Computed values

Compound, System, Functional, Remark, Total electron ionization cross section at 70 eV [Å²], Total electron ionization cross section at 100 eV [Å²], Total electron ionization cross section at 200 eV [Å²], Total electron ionization cross section at 500 eV [Å²], Total electron ionization cross section at 1000 eV [Å²]
gaseous Ni(CO)3(N2), name: tricarbonyl(dinitrogen)nickel, binary-encounter-Bethe (BEB) theory on G0W0 levels//ωB97X-D3(BJ), not checked against measurements, 15.2, 15.9, 14.3, 9.42, 6.02